Relaxed structures from a DFT study of Si on P's site at the Ga core of the perfect 60° dislocation in GaP (F-43m)

They can include metastable forms and reference structures, such as a clean host or a free molecule. Learned potentials proposed many of the starting structures, and made any amorphous part.

The defect in the dipole's cell (Ga288P287Si, charge -1), relaxed in r2SCAN:
576
Lattice="18.2202 -18.9769 -0.8794 21.7806 18.9769 0.4988 0 0 15.4207" pbc="T T T"
P 23.854 -0.418 -0.224
P 22.121 -3.564 0.001
Ga 17.619 -2.763 -0.016
Ga 24.338 -2.758 0.006
P 20.067 -6.72 0.145
Ga 22.284 -5.931 0.125
P 15.47 -3.603 0.068
P 19.854 -16.209 0.192
Ga 15.506 -15.413 0.246
Ga 22.142 -15.413 0.191
P 22.298 -13.039 0.218
Ga 24.571 -12.279 0.235
Ga 17.867 -12.246 0.245
P 17.907 -9.885 0.246
P 24.616 -9.881 0.213
Ga 20.122 -9.086 0.203
P 26.877 -6.651 0.189
Ga 15.636 -5.949 0.203
P 29.164 -3.294 0.175
P 15.652 -13.054 0.303
Ga 26.87 -9.076 0.252
Ga 29.132 -5.759 0.254
P 10.66 -0.656 0.268
Ga 13.53 -9.116 0.36
P 13.471 -6.789 0.361
Ga 11.183 -2.925 0.388
P 11.335 -9.894 0.482
Ga 31.621 -2.633 0.47
Ga 9.105 -6.131 0.589
P 38.893 -0.418 0.636
P 6.884 -6.784 0.694
P 9.096 -3.843 0.71
P 32.247 -0.308 0.705
Ga 34.559 0.435 0.666
Ga 4.979 -2.752 0.844
P 35.063 2.768 0.805
Ga 33.122 6.772 0.923
P 5.519 -0.432 1.038
Ga 7.867 0.296 1.047
Ga 1.173 0.421 1.011
Ga 30.908 3.813 0.964
P 30.899 6.108 1.021
P 8.488 2.63 1.107
P 28.752 3.004 1.116
Ga 28.668 9.88 1.123
Ga 10.912 3.319 1.23
P 10.88 5.775 1.211
Ga 26.498 6.807 1.197
P 13.129 9.086 1.232
P 26.464 9.131 1.216
P 24.338 5.951 1.307
Ga 13.128 6.66 1.281
P 19.875 9.08 1.33
Ga 15.39 9.874 1.303
Ga 22.092 9.881 1.306
P 22.144 12.246 1.336
P 15.45 12.27 1.309
Ga 24.359 13.061 1.297
P 15.624 2.731 1.409
Ga 17.841 3.549 1.438
Ga 24.464 3.603 1.364
P 17.696 5.918 1.359
Ga 19.917 6.714 1.355
Ga 17.725 13.035 1.352
P 17.915 15.408 1.412
P 24.532 15.42 1.376
Ga 20.204 16.212 1.42
P 13.864 -0.508 1.497
P 22.317 2.751 1.451
Ga 16.013 0.374 1.591
P 20.528 -0.42 1.677
P 27.164 -0.339 1.702
Ga 22.697 0.407 1.661
P 18.759 -3.57 1.934
Ga 20.946 -2.766 1.899
P 25.575 -3.515 1.976
Ga 14.346 -2.806 1.977
Ga 27.829 -2.656 2.032
Ga 29.073 0.871 1.965
Ga 18.788 -15.404 2.127
Ga 21.193 -12.245 2.146
P 21.241 -9.873 2.134
Ga 23.482 -9.089 2.131
P 16.746 -6.738 2.131
P 23.447 -6.707 2.068
Ga 18.936 -5.929 2.064
Ga 25.685 -5.899 2.094
P 16.542 -16.228 2.161
P 18.953 -13.04 2.166
Ga 14.6 -12.236 2.245
P 27.99 -9.918 2.196
Ga 16.811 -9.09 2.179
P 30.264 -6.615 2.21
P 14.616 -9.897 2.273
Ga 12.373 -6.027 2.305
P 12.256 -3.709 2.293
Ga 10.232 -9.156 2.43
Ga 32.557 -5.886 2.352
P 32.712 -3.495 2.402
P 10.204 -6.852 2.49
Ga 35.061 -2.744 2.463
Ga 5.841 -5.97 2.646
P 35.572 -0.407 2.579
Ga 37.862 0.406 2.571
P 5.93 -3.632 2.747
Ga 8.141 -2.972 2.678
Ga 31.364 0.694 2.677
Ga 34.102 3.649 2.753
P 34.177 5.976 2.831
P 2.205 -0.4 2.933
P 31.901 2.967 2.862
P 8.761 -0.705 3.001
Ga 4.497 0.409 2.963
P 5.01 2.75 2.996
Ga 7.362 3.473 3.029
P 7.464 5.872 3.049
Ga 29.805 6.838 2.971
P 29.781 9.145 3.026
Ga 27.652 3.763 3.064
P 27.611 6.072 3.107
Ga 9.749 6.625 3.118
Ga 12.001 9.923 3.137
P 12.172 2.614 3.196
P 14.305 5.89 3.232
Ga 23.229 6.74 3.24
P 16.517 9.083 3.239
P 23.185 9.093 3.229
Ga 25.378 9.909 3.16
P 25.412 12.251 3.21
Ga 12.618 0.243 3.315
P 25.574 2.804 3.297
Ga 14.411 3.5 3.298
P 21.039 5.923 3.29
Ga 16.547 6.701 3.277
Ga 18.766 9.864 3.255
P 18.821 12.241 3.277
Ga 21.063 13.037 3.277
P 21.258 15.405 3.338
Ga 23.506 16.236 3.32
P 19.003 2.752 3.39
Ga 21.191 3.564 3.364
P 17.195 -0.424 3.566
P 23.854 -0.419 3.626
Ga 19.369 0.399 3.566
Ga 25.982 0.481 3.583
Ga 17.619 -2.763 3.84
P 15.469 -3.603 3.923
P 22.121 -3.564 3.856
Ga 24.338 -2.759 3.859
P 19.854 -16.208 4.047
Ga 22.142 -15.413 4.046
P 20.067 -6.721 4
P 26.879 -6.651 4.045
Ga 22.284 -5.932 3.98
P 29.166 -3.294 4.031
Ga 15.506 -15.415 4.102
P 22.298 -13.039 4.073
Ga 24.572 -12.279 4.09
Ga 17.867 -12.247 4.101
P 17.907 -9.886 4.101
P 24.62 -9.881 4.068
Ga 20.122 -9.087 4.059
Ga 26.875 -9.076 4.108
Ga 15.636 -5.949 4.058
Ga 29.135 -5.76 4.11
P 10.66 -0.656 4.123
P 15.652 -13.055 4.159
Ga 13.527 -9.116 4.215
P 13.47 -6.789 4.216
Ga 11.184 -2.924 4.243
P 11.331 -9.893 4.337
Ga 31.625 -2.635 4.326
Ga 9.107 -6.13 4.444
P 6.886 -6.784 4.548
P 38.892 -0.417 4.49
Ga 34.563 0.428 4.521
P 9.097 -3.843 4.565
P 32.251 -0.311 4.56
Ga 4.978 -2.752 4.7
P 35.064 2.763 4.66
Ga 30.907 3.814 4.82
Ga 33.121 6.773 4.779
P 5.518 -0.432 4.893
Ga 7.867 0.296 4.903
Ga 1.173 0.422 4.866
P 30.897 6.11 4.877
P 8.487 2.63 4.962
P 28.75 3.007 4.972
Ga 28.675 9.88 4.974
Ga 10.91 3.318 5.085
P 10.878 5.774 5.066
Ga 13.126 6.658 5.138
Ga 26.497 6.807 5.051
P 13.119 9.084 5.081
P 26.476 9.131 5.064
Ga 24.462 3.604 5.218
P 17.697 5.919 5.217
P 24.337 5.951 5.164
Ga 19.919 6.721 5.22
P 19.865 9.086 5.173
Ga 15.376 9.871 5.158
Ga 22.085 9.876 5.172
P 22.143 12.244 5.195
P 15.449 12.27 5.162
Ga 17.723 13.046 5.208
Ga 24.357 13.06 5.156
P 24.531 15.42 5.232
P 15.624 2.73 5.265
P 22.32 2.74 5.3
Ga 17.84 3.551 5.296
P 17.913 15.417 5.262
Ga 20.203 16.215 5.277
P 13.863 -0.509 5.352
Ga 16.013 0.374 5.447
P 20.528 -0.422 5.532
Ga 22.698 0.401 5.512
P 27.163 -0.338 5.557
P 18.758 -3.572 5.789
P 25.575 -3.513 5.831
Ga 14.346 -2.807 5.832
Ga 20.945 -2.768 5.754
Ga 29.073 0.872 5.816
P 23.448 -6.707 5.923
Ga 18.935 -5.93 5.919
Ga 25.685 -5.898 5.949
Ga 27.829 -2.656 5.886
P 16.542 -16.229 6.016
Ga 18.788 -15.405 5.983
P 18.953 -13.04 6.021
Ga 21.194 -12.245 6.001
P 21.242 -9.873 5.989
Ga 16.81 -9.091 6.033
Ga 23.483 -9.089 5.986
P 16.746 -6.739 5.986
Ga 14.599 -12.237 6.1
P 14.615 -9.898 6.128
P 27.994 -9.918 6.054
P 30.267 -6.617 6.067
P 12.256 -3.709 6.149
Ga 12.372 -6.028 6.161
Ga 32.561 -5.89 6.209
Ga 10.228 -9.156 6.287
P 10.203 -6.852 6.345
P 32.715 -3.498 6.259
Ga 35.066 -2.751 6.322
P 35.574 -0.413 6.438
Ga 37.862 0.404 6.428
Ga 5.842 -5.969 6.5
Ga 8.142 -2.971 6.532
Ga 31.364 0.693 6.529
P 5.932 -3.63 6.602
Ga 34.102 3.647 6.607
P 31.9 2.966 6.717
P 34.176 5.975 6.685
P 2.205 -0.398 6.788
Ga 4.497 0.411 6.818
Ga 29.802 6.839 6.828
P 8.761 -0.705 6.856
P 5.01 2.751 6.851
Ga 7.363 3.474 6.885
Ga 27.648 3.765 6.921
P 7.464 5.872 6.904
P 29.777 9.146 6.884
P 12.169 2.612 7.05
P 27.609 6.075 6.963
Ga 9.75 6.625 6.974
Ga 12.008 9.921 6.997
Ga 25.385 9.908 7.005
P 14.304 5.888 7.086
P 21.04 5.9 7.143
Ga 16.547 6.704 7.137
Ga 23.217 6.747 7.094
P 16.504 9.086 7.076
P 23.206 9.1 7.082
Ga 18.761 9.857 7.125
P 18.814 12.244 7.116
P 25.416 12.252 7.065
Ga 21.058 13.034 7.137
Ga 12.616 0.242 7.17
P 19.002 2.748 7.245
P 25.571 2.806 7.154
Ga 14.407 3.498 7.153
Ga 21.194 3.557 7.209
P 21.259 15.405 7.192
Ga 23.504 16.238 7.175
P 17.193 -0.427 7.421
Ga 19.366 0.399 7.42
Ga 25.981 0.483 7.438
P 23.852 -0.416 7.484
P 22.121 -3.564 7.711
Ga 17.618 -2.765 7.695
Ga 24.337 -2.757 7.715
Ga 22.284 -5.931 7.835
P 15.469 -3.605 7.779
P 19.854 -16.209 7.902
Ga 22.142 -15.413 7.902
P 22.299 -13.039 7.929
Ga 24.572 -12.279 7.946
P 24.62 -9.881 7.924
Ga 20.122 -9.087 7.914
P 20.067 -6.721 7.855
P 26.88 -6.651 7.9
Ga 15.635 -5.951 7.913
P 29.166 -3.295 7.886
Ga 15.506 -15.415 7.957
P 15.652 -13.055 8.014
Ga 17.867 -12.247 7.956
P 17.906 -9.886 7.956
Ga 26.875 -9.076 7.963
Ga 29.135 -5.761 7.964
P 10.66 -0.657 7.979
Ga 13.527 -9.117 8.07
P 13.47 -6.79 8.072
Ga 11.184 -2.926 8.099
P 11.331 -9.894 8.192
Ga 31.625 -2.635 8.18
Ga 9.105 -6.131 8.3
P 38.893 -0.419 8.346
P 6.884 -6.784 8.404
P 9.096 -3.843 8.42
P 32.249 -0.31 8.415
Ga 34.562 0.429 8.376
P 35.064 2.763 8.515
Ga 4.984 -2.744 8.555
Ga 33.12 6.772 8.633
P 5.522 -0.426 8.748
Ga 1.173 0.421 8.722
Ga 30.906 3.814 8.674
P 30.896 6.109 8.732
Ga 7.868 0.299 8.758
P 8.488 2.631 8.818
P 28.749 3.006 8.827
Ga 28.667 9.88 8.834
Ga 10.911 3.319 8.94
P 10.88 5.774 8.921
Ga 26.492 6.81 8.907
P 13.132 9.085 8.943
P 26.465 9.134 8.926
P 24.333 5.954 9.017
Ga 13.128 6.659 8.992
Si 19.873 9.079 9.041
Ga 15.399 9.867 9.014
Ga 22.076 9.888 9.014
P 15.455 12.266 9.019
P 22.167 12.258 9.046
Ga 24.363 13.079 9.008
P 15.614 2.717 9.119
Ga 17.826 3.542 9.147
Ga 24.458 3.607 9.075
P 17.695 5.895 9.069
Ga 19.916 6.726 9.067
Ga 17.735 13.026 9.062
P 17.918 15.403 9.123
P 24.541 15.433 9.087
Ga 20.204 16.212 9.131
P 13.858 -0.516 9.207
P 22.314 2.749 9.161
Ga 16.007 0.365 9.301
P 20.527 -0.421 9.387
P 27.162 -0.338 9.412
Ga 22.695 0.409 9.37
P 18.758 -3.571 9.644
Ga 20.944 -2.766 9.609
P 25.574 -3.513 9.686
Ga 14.344 -2.811 9.688
Ga 27.829 -2.655 9.741
Ga 29.072 0.873 9.673
Ga 18.788 -15.405 9.838
P 21.242 -9.873 9.844
Ga 23.483 -9.089 9.841
P 16.745 -6.739 9.841
P 23.447 -6.707 9.778
Ga 18.935 -5.93 9.774
Ga 25.685 -5.897 9.803
P 16.542 -16.229 9.871
P 18.953 -13.04 9.876
Ga 21.194 -12.245 9.857
P 27.994 -9.918 9.909
Ga 16.81 -9.091 9.888
P 30.267 -6.617 9.922
Ga 14.599 -12.237 9.955
P 14.615 -9.898 9.983
Ga 12.371 -6.03 10.016
P 12.254 -3.712 10.004
Ga 10.228 -9.157 10.142
Ga 32.561 -5.89 10.06
P 32.715 -3.498 10.114
P 10.202 -6.853 10.2
Ga 35.066 -2.751 10.174
P 35.574 -0.413 10.292
Ga 37.863 0.404 10.282
Ga 5.842 -5.969 10.357
Ga 8.143 -2.971 10.388
Ga 31.363 0.694 10.385
P 5.932 -3.63 10.457
Ga 34.102 3.647 10.461
P 34.176 5.975 10.54
P 2.205 -0.397 10.645
P 31.9 2.966 10.571
P 8.762 -0.704 10.711
Ga 4.497 0.411 10.674
P 5.01 2.751 10.707
Ga 7.362 3.474 10.74
Ga 29.802 6.838 10.682
P 29.777 9.146 10.74
Ga 27.648 3.765 10.776
P 7.464 5.872 10.76
P 27.608 6.075 10.817
Ga 9.75 6.625 10.829
Ga 12.008 9.921 10.85
P 12.17 2.612 10.906
P 14.304 5.888 10.941
Ga 23.217 6.748 10.948
P 23.204 9.1 10.934
Ga 25.384 9.908 10.879
P 25.415 12.253 10.918
Ga 12.617 0.242 11.025
P 25.571 2.806 11.008
Ga 14.407 3.499 11.006
P 21.04 5.899 10.998
Ga 16.548 6.705 10.974
P 16.507 9.087 10.966
Ga 18.765 9.863 10.956
P 18.814 12.247 11.004
Ga 21.059 13.035 10.975
P 21.259 15.405 11.049
Ga 23.505 16.239 11.029
P 19.002 2.748 11.098
Ga 21.194 3.558 11.084
P 17.193 -0.427 11.276
P 23.851 -0.416 11.339
Ga 19.366 0.399 11.275
Ga 25.98 0.483 11.294
P 15.469 -3.605 11.634
P 22.121 -3.564 11.566
Ga 17.617 -2.765 11.55
Ga 24.337 -2.756 11.57
P 20.067 -6.72 11.71
Ga 22.284 -5.931 11.69
P 29.166 -3.294 11.74
P 19.854 -16.208 11.758
Ga 15.506 -15.415 11.811
Ga 22.142 -15.412 11.757
P 22.298 -13.039 11.784
Ga 24.572 -12.279 11.801
Ga 17.867 -12.247 11.811
P 17.906 -9.886 11.811
P 24.62 -9.881 11.779
Ga 20.122 -9.086 11.769
Ga 26.875 -9.076 11.818
P 26.879 -6.65 11.755
Ga 15.635 -5.951 11.768
Ga 29.134 -5.76 11.819
P 10.66 -0.657 11.835
P 15.652 -13.055 11.869
Ga 13.527 -9.117 11.925
P 13.47 -6.79 11.927
P 11.331 -9.893 12.047
Ga 11.184 -2.925 11.954
Ga 31.625 -2.635 12.034
Ga 9.107 -6.131 12.155
P 38.892 -0.416 12.203
Ga 34.563 0.428 12.23
P 6.886 -6.783 12.26
P 9.096 -3.843 12.276
P 32.251 -0.31 12.269
Ga 4.979 -2.752 12.409
P 35.064 2.763 12.369
Ga 30.906 3.814 12.529
Ga 33.12 6.772 12.488
P 5.519 -0.432 12.603
Ga 7.867 0.296 12.613
Ga 1.173 0.422 12.577
P 30.897 6.11 12.586
P 8.487 2.63 12.673
P 28.749 3.007 12.681
Ga 28.675 9.88 12.693
Ga 10.91 3.318 12.795
P 10.878 5.774 12.777
Ga 13.126 6.658 12.845
Ga 26.496 6.808 12.763
P 13.119 9.084 12.804
P 26.475 9.132 12.788
Ga 24.462 3.604 12.931
P 17.697 5.919 12.92
P 24.337 5.952 12.87
Ga 19.918 6.721 12.911
P 19.865 9.086 12.908
Ga 15.377 9.871 12.869
Ga 22.085 9.877 12.861
P 22.143 12.244 12.898
P 15.449 12.27 12.877
Ga 17.723 13.048 12.917
Ga 24.357 13.061 12.859
P 24.532 15.42 12.941
P 15.624 2.731 12.974
P 22.32 2.741 13.023
Ga 17.84 3.551 12.999
P 17.913 15.417 12.985
Ga 20.203 16.215 12.985
P 13.863 -0.509 13.063
P 20.528 -0.422 13.242
Ga 16.013 0.374 13.156
Ga 22.698 0.402 13.23
P 27.162 -0.338 13.267
P 18.758 -3.571 13.499
P 25.574 -3.513 13.541
Ga 14.346 -2.806 13.543
Ga 20.945 -2.767 13.464
Ga 29.073 0.872 13.525
P 23.447 -6.707 13.633
Ga 18.936 -5.93 13.63
Ga 27.829 -2.655 13.596
P 16.541 -16.228 13.727
Ga 18.788 -15.404 13.693
P 18.953 -13.04 13.732
Ga 21.193 -12.245 13.712
P 21.241 -9.873 13.699
Ga 16.81 -9.091 13.744
Ga 23.482 -9.089 13.696
P 16.746 -6.739 13.696
Ga 25.684 -5.897 13.658
Ga 14.6 -12.237 13.81
P 14.616 -9.898 13.838
P 27.989 -9.918 13.766
P 30.263 -6.615 13.778
Ga 12.373 -6.028 13.871
Ga 32.556 -5.886 13.916
P 12.256 -3.709 13.86
Ga 10.232 -9.156 13.999
P 32.712 -3.495 13.971
Ga 35.061 -2.744 14.034
P 10.204 -6.852 14.056
Ga 37.861 0.406 14.139
Ga 5.841 -5.97 14.211
Ga 8.142 -2.972 14.243
P 35.571 -0.407 14.151
Ga 31.363 0.694 14.238
P 5.93 -3.631 14.312
Ga 34.102 3.648 14.315
P 31.901 2.966 14.426
P 34.177 5.976 14.395
P 2.205 -0.4 14.499
Ga 4.497 0.409 14.529
Ga 29.805 6.838 14.538
P 8.761 -0.705 14.566
P 5.01 2.75 14.562
Ga 7.362 3.473 14.595
Ga 27.651 3.763 14.632
P 7.463 5.872 14.615
P 29.781 9.146 14.598
P 27.611 6.073 14.673
Ga 9.749 6.625 14.684
Ga 12.001 9.923 14.708
Ga 25.378 9.909 14.724
P 12.172 2.614 14.761
P 14.305 5.89 14.796
Ga 16.547 6.701 14.835
Ga 23.229 6.74 14.802
P 16.518 9.083 14.804
P 23.185 9.094 14.789
Ga 18.766 9.864 14.826
P 18.821 12.241 14.842
P 25.412 12.251 14.773
Ga 21.063 13.037 14.835
Ga 12.617 0.243 14.88
P 25.574 2.805 14.863
Ga 14.411 3.5 14.862
Ga 21.191 3.565 14.929
P 21.039 5.923 14.851
P 21.259 15.405 14.903
Ga 23.506 16.236 14.884
P 19.003 2.752 14.954
P 17.195 -0.424 15.131
Ga 19.369 0.4 15.13
Ga 25.983 0.482 15.149
